Task: estimate the PBEsol on r2SCAN+rVV10 geometries result for a wurtzite Al0.67Sc0.33N(0001) capacitor with short-circuited Pt(111) electrodes (8 cation planes thick, ordered alloy with zigzag chains of the rarer cation, fcc Pt strained to fit the film, single domain, with In in place of all the outermost cations at its top interface) (remark: not checked against measurements; a band edge is near the Fermi level in r2SCAN+rVV10, so carriers may spill into the film; an interface reacted; such voltages were far off in lab checks, mostly with the wrong sign).
Answer: built-in potential at zero displacement field (top minus bottom electron barrier) 0.77 V

Q: What does DFT-r2SCAN give for a Zn atom (bonded to 4 O; 3.96 Å from the defect) at an O vacancy (charge +2; the missing O was bonded to 1 In and 3 Zn; nearest metals Zn at 1.8 Å, Zn at 2.0 Å, Zn at 2.2 Å, In at 2.4 Å and Ga at 3.5 Å) in In-Ga-Zn oxide (amorphous, 1:1:4 metal atomic ratio) (remark: such values missed their lab check; a learned potential made the glass)?
A: The ⁶⁷Zn NMR quadrupolar coupling parameter C_Q is -17.7 MHz and the EFG asymmetry parameter η is 0.77.

Q: What does DFT-HSE06 give for Mo on Al's site in zinc-blende AlAs (F-43m)?
A: The highest stable charge state is 1 e.

Task: estimate the HSE06 ΔSCF result for a Zn atom (bonded to 3 O at 1.99 to 2.06 Å and 1 N at 2.00 Å; bonded to the added N; 7.0 Å into the amorphous InGaZn4O7 from the interface) at N on O's site with added H (charge 0; 6.8 Å into the amorphous InGaZn4O7 from the interface) in a stack of a-HfO2-coated a-InGaZn4O7 (remark: atoms' shifts narrowly missed their lab check; one small model of the interface).
Answer: zinc 2p binding energy minus its average over the interior of the amorphous InGaZn4O7 lacking the defect -0.13 eV